DFT results

At the DFT-PBE level, Ge5C in #189 shows an a of 6.590 angstrom, a c-axis lattice parameter of 6.138 angstrom, a mass density of 5.397 g/cm³, a mean nearest-neighbour distance of 2.117 angstrom, a shortest Ge–X distance (X in the first shell) of 2.072 angstrom and a maximum first-shell bond length around germanium of 2.489 angstrom.
According to DFT-PBEsol, Hf2Zr4CO5 in #156 has a mass density of 9.552 g/cm³, a mean nearest-neighbour distance of 2.246 angstrom, an a of 3.227 angstrom, a c-axis lattice parameter of 15.69 angstrom and an average distance from the O site to its 6 nearest neighbors of 2.284 angstrom.
According to DFT-PBE, SrCa2CrBi3 in #64 has a calculated band gap on the k-point mesh, which may exceed the true gap (0 if below 0.1 eV) of 0.00 eV.
At the HSE06@PBE level, Rb2PtS2 in #71 (under biaxial strain of +1.5% in the (001) plane) shows a calculated band gap of 2.23 eV.
At the DFT-r2SCAN level, Si4C in #8 (under biaxial strain of +1% in the (0001) plane) shows a DOS within ~0.2 eV of EF of 0.079 states/eV per atom.
According to DFT-PBE, ordered In1.5Ga0.5O3 in #146 (under biaxial strain of +2.4% in the (0001) plane) has an a of 5.579 angstrom, a c-axis lattice parameter of 14.13 angstrom, a mass density of 6.671 g/cm³, a mean nearest-neighbour distance of 2.099 angstrom, a shortest O–X distance (X in the first shell) of 2.019 angstrom and a maximum first-shell bond length around oxygen of 2.335 angstrom.
According to DFT-r2SCAN, a two-dimensional crystal of SnSb2Te4 (ε_biax = +1.2% in plane) has an IP of 5.16 eV.
According to DFT-PBE, SnSi4C5 in P3m1 (-2.4% biaxial strain in the (0001) plane) has a ΔE vs. the undeformed cell of 21.92 meV/atom and a mean in-plane normal stress in the tension-positive convention of -12.93 GPa.